crystal & symmetry & system & functional & substitution energy [eV] \\
\hline
PdCoO$_{2}$ delafossite & - & $\mathrm{B_{Co}}$, substitution level 1/7 & r2SCAN meta-GGA & -0.45 \\
rhombohedral graphite (C) & R-3m & P substituting for C, 1 in 64 & rVV10 & 3.53 \\